Calculations on positive charge carriers (holes) in Zn₂InO₆P (space group #15) with HSE06 with spin–orbit coupling yield a thermopower S with 1e+18 carriers/cm³ at 900 K of 830 μV K⁻¹, a thermopower S with 1e+19 carriers/cm³ at 900 K of 631 μV K⁻¹, a thermopower S with 1e+20 carriers/cm³ at 900 K of 433 μV K⁻¹ and a thermopower S with 1e+21 carriers/cm³ at 900 K of 237 μV K⁻¹.